Simulation summary

## Ti2SiPb in P-6m2, -1.5% biaxial strain in the (0001) plane, other dimensions held
r²SCAN+rVV10 results
density of states within about 0.2 eV of the Fermi energy: 0.601 states/eV per atom

## Si1 Te6 Ti2 in C2/m, no. 12, +2% biaxial strain parallel to (001), zero out-of-plane strain
PBE+D3(BJ) results
density of states within about 0.2 eV of the Fermi energy: 0.466 states/eV per atom
mean biaxial stress (tension positive): 2.077 GPa